Calculated properties

compound, case, method, remark, result
"OH/NH-covered β-Si₃N₄(0001), with 6.0 OH nm⁻² and 6.0 NH nm⁻²", "reaction RuCpEt(CO)2 → Ru(C5H5)Et(CO)* + CO (RuCpEt(CO)2 = dicarbonyl(cyclopentadienyl)(ethyl)ruthenium), A = 1.50 nm² per cell", optB88-vdW//r²SCAN+rVV10, r2SCAN+rVV10 missed its lab check on barriers; the slab has a lower form, activation barrier (from the adsorbed state) 2.06 eV; transition-state energy (relative to the separated reactants) 1.24 eV
"silanol-terminated SiO₂(101) in the α-cristobalite structure, αOH = 4.9 OH/nm² (single silanols only)", "reaction O-Hf(C5H5)(NMe2)2* + H2 → O-HfH(C5H5)(NMe2)* + HNMe2 (co-reactant's ligand exchange; following O-H* + HfCp(NMe2)3 → O-Hf(C5H5)(NMe2)2* + HNMe2; the grafted Hf is bonded to one O of the surface), A = 1.63 nm² per surface cell", rev-vdW-DF2//r²SCAN+rVV10, r2SCAN+rVV10 missed its lab check on barriers; a lower path may exist, activation barrier (from the adsorbed state) 1.09 eV; transition-state energy (relative to the separated reactants) 1.04 eV
otherwise H-covered Si(001) with a (2×1) reconstruction, "reaction Cl* + H* → HCl(g) (recombinative desorption; both atoms leave one Si atom) with both atoms from the first of two neighbouring top atoms that aren't dimerised (SiH-Cl and SiH-H), A = 2.36 nm² per surface cell", RPBE//r²SCAN+rVV10, r2SCAN+rVV10 missed its lab check on barriers, activation barrier 2.32 eV; reverse barrier (from the adsorbed products) 0.50 eV
Si(001)-(2×1):H with rebonded SB steps, "reaction H* + H* → H2(g) (recombinative desorption) at the two atoms of the upper terrace's last dimer (Ge-H and Ge-H), A = 4.73 nm² per surface cell", rev-vdW-DF2//r²SCAN+rVV10, r2SCAN+rVV10 missed its lab check on barriers, activation barrier 1.79 eV; reverse barrier (from the adsorbed products) 0.73 eV
amorphous Al₂O₃ film surface with an areal OH density of 7.2/nm², "reaction C6H6O3P* + H* → C6H6 + HO3P* at a full inhibitor layer of phenylphosphonic acid (bound by PhPO3H2 + OH* → PC6H6O3* + H2O; 3.6 per nm²), A = 1.11 nm² per cell", ωB97M-V//r²SCAN+rVV10, r2SCAN+rVV10 missed its lab check on layers' densities and losses; a higher saddle may lie on the way; one patch of a glass that a learned potential made; the slab has a lower form, activation barrier 2.96 eV
clean RuO₂(110), "reaction HfCl4 → HfCl3* + Cl* (dissociative adsorption), A = 1.18 nm² per surface cell", rev-vdW-DF2//r²SCAN+rVV10, r2SCAN+rVV10 missed its lab check on barriers; a higher saddle may lie on the way; its electronic state is in doubt; r2SCAN+rVV10's magnetism here may be an artefact, activation barrier (from the adsorbed state) 0.62 eV; transition-state energy (relative to the separated reactants) -2.46 eV; reverse barrier 0.06 eV
amorphous HfO₂ film surface with an areal OH density of 6.7/nm², "reaction aniline → aniline* (which only swaps a proton with the surface), A = 1.19 nm² per cell", r²SCAN+rVV10, "this method missed its lab check on barriers; one patch of a glass that a learned potential made; the saddle may be that of another motion; the step only swaps a proton, and leaves the molecule whole", activation barrier (from the adsorbed state) 1.13 eV; transition-state energy (relative to the separated reactants) -0.26 eV
"Si₀.₇₅Ge₀.₂₅(001)-2×1 with H surface coverage, in-plane lattice constant fixed to that of Si (ε = −1.0%)", "reaction SiH4(g) + H* → SiH3* + H2(g) (exchange with a surface group; the molecule's Si atom gives one of its own H atoms to the leaving group, and takes the surface's) at a surface Si atom, A = 2.36 nm² per surface cell", ωB97M-V//r²SCAN+rVV10 with a CCSD(T) cluster correction, not checked against measurements; one random arrangement of the alloy, "activation barrier (from the adsorbed state) 2.56 eV; transition-state energy (relative to the separated reactants) 2.30 eV; reverse barrier (from the adsorbed products) 2.48 eV; overall barrier (largest rise from any state to a later one, desorption included) 2.56 eV"
(0001)-oriented Ru surface carrying 25% of a monolayer of O in hcp hollows with 2×2 ordering, "reaction Ru(dmbd)(CO)3 → Ru(dmbd)(CO)2* + CO* (dissociative adsorption; dmbd = 2,3-dimethylbutadiene), A = 1.01 nm² per surface cell", rev-vdW-DF2//r²SCAN+rVV10, r2SCAN+rVV10 missed its lab check on barriers, activation barrier (from the adsorbed state) 0.65 eV; transition-state energy (relative to the separated reactants) -2.45 eV; reverse barrier 0.60 eV
(0001)-oriented GaN with −1.5% in-plane lattice strain and an otherwise H-covered surface, "reaction NH2* + H* → NH3(g) (recombinative desorption) at two neighbouring top atoms (Ga-NH2 and Ga-H), H coverage of 3/4 monolayer, surface supercell of 1.02 nm²", r²SCAN+rVV10, this method missed its lab check on barriers; the surface rearranged as it relaxed, "activation barrier 1.70 eV; reverse barrier (from the adsorbed products) 0.42 eV; overall barrier (largest rise from any state to a later one, desorption included) 2.94 eV"
otherwise H-covered Ge(001) with a (2×1) reconstruction, "reaction Cl* + H* → HCl(g) (recombinative desorption; both atoms leave one Ge atom) with both atoms from the first of two neighbouring top atoms that aren't dimerised (GeH-Cl and SnH-H), A = 2.56 nm² per surface cell", ωB97M-V//r²SCAN+rVV10, r2SCAN+rVV10 missed its lab check on barriers, activation barrier 2.21 eV; reverse barrier (from the adsorbed products) 0.96 eV
clean W(110) surface, "reaction Hf(NEtMe)4 → C12H31HfN4* + H* (by C-H scission; Hf(NEtMe)4 = tetrakis(ethylmethylamido)hafnium), A = 1.13 nm² per cell", rev-vdW-DF2//r²SCAN+rVV10, r2SCAN+rVV10 missed its lab check on barriers; crowded by its periodic images, activation barrier (from the adsorbed state) 0.41 eV; transition-state energy (relative to the separated reactants) -2.83 eV